At the r2SCAN+rVV10 with HSE06 band edges level, tetragonal HfO2(101) contacted by hexagonal CrSb(0001) (remark: this method failed a lab check: a barrier's change between two metals on one substrate) shows a Schottky barrier height for electrons of 0.95 eV and a Schottky barrier height for holes of 5.36 eV.
According to r2SCAN with HSE06 band edges, W on O-terminated diamond(110) (remark: this method failed its lab check) has a Schottky barrier height for electrons of 3.01 eV and a Schottky barrier height for holes of 2.29 eV.
According to r2SCAN+rVV10 with HSE06 band edges, orthorhombic CaBr2(100) on tetragonal ZnSnAs2(110) has a valence band lineup (CaBr2 measured from ZnSnAs2) of -2.64 eV and a conduction band lineup (CaBr2 measured from ZnSnAs2) of 2.60 eV.
At the r2SCAN meta-GGA level, ScCu on ZnO(000-1) shows a specific interfacial energy of -6.06 J/m².
According to HSE06 hybrid DFT, P_N at the Pt(001)/GaN(0001) interface (1.42·10¹⁴ at./cm²) (remark: the cell has a built-in field; a lone dopant may differ; an idealized interface; the same calculation in r2SCAN failed its lab check on Si and Ge) has an n-type Schottky barrier height of 0.88 eV and a valence-band Schottky barrier of 2.32 eV.
According to r2SCAN+rVV10, C2/c CaAl4O7(100) on Pnma GeS(100) has a work of separation per unit area of 0.51 J/m², a shortest nearest-neighbor distance across the interface of 1.88 Å and an interface dipole barrier of -1.56 eV.
At the HSE06 hybrid DFT level, N-for-Si substitution at the rough interface of SiO2 with (001)-oriented Si (1.69·10¹⁴ at./cm²) (remark: another sort of site lies lower; a lone dopant may differ; an idealized interface; this method failed its lab check) shows a dopant-induced potential step at the SiO2/Si interface (positive when SiO2 bands rise relative to Si) of -0.07 eV.
According to r2SCAN with HSE06 band edges, YGe on AlAs(110) (remark: this method failed its lab check) has a Schottky barrier height for electrons of 0.84 eV and a Schottky barrier height for holes of 1.15 eV.
According to r2SCAN meta-GGA, WGe2 on SiGe(110) has a specific interfacial energy of 1.06 J/m².
At the HSE06+SOC level, the junction between Al0.375Ga0.625N and In0.1875Al0.5Ga0.3125N, pseudomorphic on GaN(0001) shows a conduction band lineup (In0.1875Al0.5Ga0.3125N measured from Al0.375Ga0.625N) of -0.408 eV, a calculated bandgap of Al0.375Ga0.625N of 3.881 eV and a calculated bandgap of In0.1875Al0.5Ga0.3125N of 3.369 eV.
According to r2SCAN with HSE06 band edges, a film of TaY on a-Al2O3 (remark: a learned potential made the glass; doubtful) has a Schottky barrier height for holes of 4.921 eV.
According to r2SCAN+rVV10, orthorhombic NiSi(001) on cuprite Cu2O(110) has a shortest nearest-neighbor distance across the interface of 1.72 Å and an interface dipole barrier of 0.74 eV.
At the r2SCAN with HSE06 band edges level, crystalline MoNbC2 on amorphous ZrO2 with 2 O/nm² between them (remark: a learned potential made the glass; doubtful) shows a Schottky barrier height for holes of 4.041 eV.
According to r2SCAN meta-GGA, Ta on GaSb(001) has a specific interfacial energy of 0.76 J/m².
At the r2SCAN with hybrid band edges level, a-Zn0.9Ga0.1O1.05 in contact with 4H-SiC (remark: a learned potential made the glass; this method failed a lab check: barrier for electrons) shows a conduction band lineup (Zn0.9Ga0.1O1.05 measured from 4H-SiC) of -1.946 eV.
According to r2SCAN+rVV10, P42/nmc ZrO2(001) on Pa-3 SrN2O6(100) has a work of separation per unit area of 0.65 J/m², a shortest nearest-neighbor distance across the interface of 2.43 Å and an interface dipole barrier of -0.33 eV.
At the r2SCAN+rVV10 with HSE06 band edges level, monoclinic PbTi3O7(001) on zinc-blende BeTe(111)B shows a valence band lineup (PbTi3O7 measured from BeTe) of -2.72 eV and a conduction band lineup (PbTi3O7 measured from BeTe) of -1.82 eV.
At the r2SCAN+rVV10 level, Pm-3m HfRu(100) on Fd-3m Bi2Ir2O7(100) shows a work of separation per unit area of 6.14 J/m², a shortest nearest-neighbor distance across the interface of 1.93 Å and a contact potential difference V_CPD of -0.03 eV.
According to r2SCAN meta-GGA, a-Ga0.5Si0.5O1.07N0.46 in contact with 4H-SiC (remark: a learned potential made the glass) has an insulator density of 3.483 g/cm3 and a high-frequency dielectric constant of the insulator of 3.015.
At the HSE06 hybrid DFT level, an interstitial hydrogen atom at the interface of In0.5Al0.5P grown on (001)-oriented In0.5Ga0.5P (1.55·10¹⁴ at./cm²) shows an interface segregation energy with respect to a bulk-like site in In0.5Ga0.5P of 0.05 eV, an interface segregation energy with respect to a bulk-like site in In0.5Al0.5P of -0.03 eV, an energy change on moving the impurity from the interior of In0.5Ga0.5P to the interior of In0.5Al0.5P of 0.08 eV and a band offset shift (In0.5Al0.5P − In0.5Ga0.5P) of -0.02 eV.
According to r2SCAN+rVV10 with HSE06 band edges, P-4m2 AlInAs2(112) [zincblende (110)] on F-43m InAs(110), fit 2 (remark: not checked against measurements) has a valence band lineup (AlInAs2 measured from InAs) of -0.25 eV and a conduction band lineup (AlInAs2 measured from InAs) of 0.86 eV.
At the r2SCAN+rVV10 with HSE06 band edges level, monolayer WSSe (Se side down) on PtTe2 (remark: this method failed a lab check: a barrier's change between two contacts, against spectra) shows a Schottky barrier height for electrons of 1.047 eV and a Schottky barrier height for holes of 0.883 eV.
At the r2SCAN with HSE06 band edges level, HfRh on α-Ga2O3(0001) (remark: this method failed its lab check) shows a Schottky barrier height for electrons of 0.40 eV and a Schottky barrier height for holes of 4.22 eV.
At the r2SCAN+rVV10 level, tetragonal Si3Ge(112) [diamond structure (110)] on hexagonal GaN(11-20) shows a work of separation per unit area of 2.43 J/m², a shortest nearest-neighbor distance across the interface of 1.78 Å and an interface dipole barrier of 0.54 eV.